First-principles data

optB88-vdW//r2SCAN+rVV10 predicts that the reaction O-[C5H13O2Si]* + Hf(NMe2)4 → O-Hf(NMe2)3* + [C5H13O2Si]NMe2 (Hf(NMe2)4 = tetrakis(dimethylamido)hafnium) at a full inhibitor layer of trimethoxy(propyl)silane (bound by Si(nPr)(OMe)3 + H* → SiC5H13O2* + CH4O; 2.0 per nm²), less one molecule per cell, on a-WO3 surface (4.1 OH nm⁻²) representing the native oxide of tungsten (1.46 nm² cell) (remark: not checked against measurements; from a constrained structure, not a true saddle; one patch of a glass that a learned potential made) has a transition-state energy relative to the separated reactants of 0.07 eV and an activation energy from the adsorbed state of 1.48 eV.
rev-vdW-DF2 predicts that CH3CH2CH2CH3 adsorbed on the Al-terminated RuAl(100) surface (remark: this method missed its lab check) has an adsorption energy (negative values indicate binding) of -0.38 eV and a formation energy relative to CH4(g) and H2(g) of 1.58 eV.
HSE gives substitutional silicon on the gallium site complexed with a vacant gallium site in GaInO4Zn (No. 10) (Ga and Zn ordered in rows, charge -1, spin 1/2, about C1 symmetry, nucleus: Si with 4 O at 1.60 to 1.68 Å, part of the defect, 5.35 Å from the atom with the most spin) (remark: this charge is never the stable one; the isotropic part lacks core polarization) a weakest principal silicon-29 hyperfine coupling of 0.10 MHz, a ²⁹Si A-tensor principal component of second-largest magnitude of 0.13 MHz and a ²⁹Si principal hyperfine coupling constant of largest magnitude of -0.14 MHz.
HSE predicts that O vacancy with added S near the amorphous HfO2/amorphous In3GaZn2O8 interface (0.5 Å into the amorphous In3GaZn2O8 from interface 1) (remark: one site in one model; a lower structure may be missing; includes a wider rearrangement of the stack; not checked against measurements) has a passivation reaction energy (negative if exothermic) exchanging atoms with orthorhombic S8 (Fermi level at mid-gap of amorphous In3GaZn2O8) of -0.34 eV and a ΔE for passivation by H2S with H2 released, negative if exothermic, E_F at mid-gap of a-In3GaZn2O8 of 0.09 eV.